a-SiO2 (4.1 OH/nm²), MoCl5 adsorbed on a full inhibitor layer of trimethoxy(propyl)silane (bound by Si(nPr)(OMe)3 + H* → SiC5H13O2* + CH4O; 2.8 per nm²), 1.45 nm² supercell
functional: rev-vdW-DF2//r2SCAN+rVV10
remark: not checked against measurements; one patch of a glass that a learned potential made; the slab has a lower form
E_ads of the molecule (negative = bound): -0.48 eV

the reaction Rh(C2H4)2(acac)* → Rh(C2H4)2* + acac* on Rh(111), acac: acetylacetonate
functional: harmonic transition-state theory on optB88-vdW//rev-vdW-DF2
remark: the same calculation in rev-vdW-DF2 missed its lab check on barriers; it probably has a faster way to split
log10 of the forward rate constant in s⁻¹ at 200 °C: 9.0
log10 of the forward rate constant in s⁻¹ at 300 °C: 9.9
log10 of the forward rate constant in s⁻¹ at 400 °C: 10.5
log10 of the reverse reaction rate per site in s⁻¹ at unit coverages and 300 °C: 8.4
log10 of the fraction of gas-phase collisions with the surface that lead to reaction at 300 °C: 0.0

corundum (Al2O3), Cr substitutional on Al (Cr_Al), RTA at 300 K, 1×10^20 uncharged defects per cm³, each with 3 unpaired electrons
functional: r2SCAN + T-matrix and Boltzmann transport
remark: this method missed its lab check; leaves out scattering by the defect's spin or reorientation
frequency below which phonons carry 50% of the heat: 4.8 THz
MFP below which phonons contribute 50% of the lattice thermal conductivity: 52 nm

one Pd atom on defect-free freestanding single-layer 1H-MoS2, adsorbed state, 81-atom supercell of the sheet
functional: HSE06+rVV10 on r2SCAN+rVV10 geometries
HOMO energy referenced to vacuum at the atom-bearing face: -6.15 eV
lowest unoccupied molecular orbital (LUMO) energy with respect to the vacuum on the atom's side of the sheet: -4.11 eV

BF on B-precovered Mo(110) (23.2 B/nm²), surface cell area 1.12 nm²
functional: optB88-vdW//rev-vdW-DF2
remark: the same calculation in rev-vdW-DF2 missed its lab check on clean surfaces
ΔE_form with BH3, HF and H2 gases as the energy reference: -2.81 eV
change in adsorbate binding energy from the clean surface (positive = weakened, negative = strengthened): -0.24 eV

the reaction SiCl2N(CH3)2* → N(CH3)2* + SiCl2* on Si-terminated Mo3Si(110)
functional: harmonic transition-state theory on rev-vdW-DF2
remark: this method missed its lab check on barriers
log10 of the forward rate constant in s⁻¹ at 200 °C: 7.1
log10 of the forward rate constant in s⁻¹ at 300 °C: 8.2
log10 of the forward rate constant in s⁻¹ at 400 °C: 9.0
log10 of the reverse reaction rate per site in s⁻¹ at unit coverages and 300 °C: 10.7

bare (100) face of TiN, full inhibitor layer of chlorotrimethylsilane (bound by SiMe3Cl → SiC3H9* + Cl*), A = 1.78 nm², θ = 2.2 molecules nm⁻²
functional: rev-vdW-DF2//r2SCAN+rVV10
remark: r2SCAN+rVV10 missed its lab check on layers' densities and losses; its electronic state is in doubt
mean energy of reaction per molecule: -0.50 eV
energy change on re-adsorption of the most loosely bound inhibitor molecule: -0.31 eV

Ga vacancy with added 2 H near the interface of amorphous SiO2 on amorphous InGaZnO4 (model 2), in the amorphous InGaZnO4, 2.4 Å away from interface 1
functional: DFT-r2SCAN
remark: one site in one model; includes a wider rearrangement of the stack; the defect moves or rebonds away from this site; not checked against measurements
total energy gain from adding 2 free H atoms, charge state +1 throughout: 8.31 eV

Si3N4, recoiling Si atom, β-Si3N4 structure, bonded to 4 N, 182-atom cell at 0 K, kicked about 3° off the line of one of its bonds, towards that neighbour, 3° from pointing at a bonded neighbour, 90° from the c axis, on a line that passes 0.1 Å from the N atom 1.7 Å ahead, one trajectory after a recoil of 22.6 eV
functional: r2SCAN molecular dynamics
PKA displacement at t = 3.61 fs: 0.43 Å
PKA displacement at t = 5.45 fs: 0.60 Å
PKA displacement at t = 7.47 fs: 0.72 Å
PKA displacement at t = 10.97 fs: 0.81 Å
PKA displacement at t = 16.29 fs: 0.84 Å
PKA displacement at t = 24.18 fs: 0.76 Å

antipolar orthorhombic (Pbca) HfO2 with Ba on 3.12% of the cation sites and compensating vacancies on 1.56% of the O sites, clamped to the polar phase's (111) plane at +1% biaxial strain, in its own lowest orientation, one quasi-random Hf31BaO63 cell
functional: HSE06 on r2SCAN+rVV10 geometries
remark: not checked against measurements
calculated bandgap energy (counting any defect levels): 5.80 eV

CoSi2 (Fm-3m), Co-site vacancy (V_Co)
functional: PBEsol + transition-state theory with r2SCAN vibrations
remark: the same calculation in r2SCAN missed its lab check on diffusion in compounds; the vibrations may not be converged with the k-points; an unusually small prefactor, for which the harmonic approximation is untested
log10 D_d (D_d in cm²/s, diffusivity of the defect itself, T = 300 °C): -25.0

GaN (P63mc) with O on 2.08% of the N sites (9.2×10²⁰ cm⁻³), periodic array of neutral dopants, at the undoped r2SCAN lattice, no spin-orbit coupling
functional: HSE06 on r2SCAN geometries
remark: not checked against measurements
host-core-aligned shift of the valence band maximum (VBM) with doping: -0.048 eV
unfolded spectral weight of the valence band maximum: 97 %
projection of the VBM state onto O: 0.4 %
ΔE_CBM (doped minus undoped, host cores aligned): -0.223 eV
conduction-band-edge spectral weight after doping: 97 %
CBM weight on O: 1.8 %